Computed values

With DFT-r2SCAN, we obtain for a Si dangling bond (backed by two O and one Ge) near the interface of SiO2 on Ge(001) (within non-crystalline SiO2, 1.1 Å from interface no. 2) (remark: one site in one model; shallow levels aren't counted) a stable charge state throughout the Ge band gap of 1 e.
With r2SCAN ΔSCF on r2SCAN+rVV10 geometries, we obtain for a C atom (bonded to 2 H, and to 3 Rh of the surface) of intact adsorbed CH2 on Rh(111) (clean surface) (surface concentration Γ = 1.01 nm⁻²) (remark: at best metastable, as a reacted form is lower) a binding energy of the C 1s photoemission line (zero at the Fermi level, calibrated using one measured line) of 283.64 eV.
With DFT-r2SCAN, we obtain for an In atom (bonded to 5 O; 3.81 Å from the defect) at an O vacancy holding two H (charge 0; as two H on metals; the missing O was bonded to 3 In; nearest metals In at 2.0 Å, In at 2.3 Å, In at 2.8 Å, Zn at 3.5 Å and Zn at 3.6 Å) in a-InZnO (In:Zn = 1:5) (remark: not checked against measurements; a learned potential made the glass; with the core hole its sign may differ) an initial-state In 1s core-level binding energy shift relative to the In average in the defect-free film of 0.03 eV and a defect-induced initial-state shift in the In 1s binding energy of the same atom of 0.06 eV.
With RPBE//rev-vdW-DF2, we obtain for cyclo[C(CH3)CH2CH2CH2CH2] adsorbed on Si-terminated ZrSi2(021) (axes c < a < b) (remark: the same calculation in rev-vdW-DF2 missed its lab check) an E_form using CH4 gas and H2 gas as references of 5.57 eV.
With DFT-PBEsol, we obtain for SrSnO3 with the perovskite structure ((001)-oriented film under 0% biaxial strain, Pnma phase, pseudocubic axes with a ≤ b) (remark: the same calculation in r2SCAN+rVV10 missed its lab check; r2SCAN+rVV10 missed a lab check of how strain shifts anatase's soft mode) a soft-mode frequency ωs in the a direction of 150 cm⁻¹, a soft-mode wavenumber along b of 119 cm⁻¹, a soft-mode frequency along the c axis of 150 cm⁻¹, a relative contribution of the soft mode to the lattice dielectric constant along a of 0.12, a relative contribution of the soft mode to the lattice dielectric constant along b of 0.12 and a ratio of the soft-mode dielectric strength to the ionic permittivity along c of 0.12.
With PBEsol ΔSCF on r2SCAN+rVV10 geometries, we obtain for an S atom (in C4H9S; bonded to C, and to 3 W of the surface) of reacted BuSH (split into C4H9S (on W) and H (on W)) on W(110) (clean surface) (surface concentration Γ = 0.88 nm⁻²) (remark: not checked against measurements; other products may be lower) a core-level S 2p3/2 binding-energy shift (relative to S bonded to H and C in gaseous BuSH, after adding the adsorbate-free surface's work function) of -1.12 eV.
With optB88-vdW//rev-vdW-DF2, we obtain for the reaction Ru(tmm)(CO)3* → Ru(CH2C(CH)CH2)(CO)3* + H* on Ru(0001) precovered with 3.8 NH per nm² (1.59 nm² cell, tmm: trimethylenemethane) (remark: the same calculation in rev-vdW-DF2 missed its lab check on clean surfaces' barriers; an adsorbed state may be short-lived) a barrier height from the adsorbed reactant to the transition state of 0.47 eV.
With HSE06 on r2SCAN geometries, we obtain for an O atom (bonded to 1 Ga and 3 Zn; to 1 Ga and 2 Zn without the defect; 2.94 Å from the defect) at an O vacancy holding two H (charge +2; as one H on metal and a hydroxyl; the missing O was bonded to 1 Ga and 3 Zn; nearest metals Ga at 1.7 Å, Zn at 2.0 Å, Zn at 2.1 Å, Zn at 2.4 Å and Ga at 3.3 Å) in amorphous InGaZnO_x (In/Ga/Zn molar ratio 1/3/6) (remark: such values missed their lab check; a learned potential made the glass; includes a lasting rearrangement of the glass) a nuclear quadrupole coupling constant C_Q of ¹⁷O of -3.46 MHz.
Calculations on an O atom (bonded to 3 In; 3.77 Å from the defect) at an O vacancy (charge 0; the missing O was bonded to 4 In; nearest metals In at 1.7 Å, In at 2.2 Å, In at 2.3 Å, In at 2.6 Å and Zn at 3.1 Å) in a-InZnO (In:Zn = 1:1) with DFT-r2SCAN (remark: not checked against measurements; a learned potential made the glass; includes a lasting rearrangement of the glass; with the core hole its sign may differ) yield an initial-state O 1s core-level binding energy shift relative to the O average in the defect-free film of -0.19 eV and a defect-induced initial-state shift in the O 1s binding energy of the same atom of -0.14 eV.
Calculations on rutile TiO2 ((110) film clamped to the lattice of WO2, space group Imma, the ideal rutile cell's axes a ≤ b, single domain at 0 K and fixed strain) with DFT-PBEsol (remark: the same calculation in r2SCAN+rVV10 missed its lab check; undoped rutile TiO2 comes out much too soft) yield an out-of-plane dielectric constant between fields of ±1 MV/cm of 74.2, an induced OOP polarization at a bias field of 1 MV/cm of 6.48 μC/cm² and an energy density ∫E dP on charging to 1 MV/cm along the surface normal of 3.18 J/cm³.
With DFT-PBEsol, we obtain for La-substituted polar orthorhombic ZrO2 with La on 6.25% of cation sites, having compensating vacancies on 1.56% and uncompensated vacancies on 1.56% of its O sites (fully relaxed, one Zr30La2O62 special quasirandom structure (SQS), single-domain, x_1 along the long axis and x_3 along P, with P referenced to fluorite) (remark: not checked against measurements; the gap is narrow, which makes responses unsure) an elastic modulus C44 of 77 GPa, an elastic modulus C55 of 72 GPa and an elastic modulus C66 of 101 GPa.
Calculations on the gas-phase dissociative electron attachment e⁻ + BCl2(dmp) → BCl2 + dmp⁻ (dmp: 3-dimethylaminopropyl) with r2SCAN-D4//ωB97X-D3(BJ) (remark: not checked against measurements) yield a thermochemical threshold Eth(0 K) of 5.06 eV.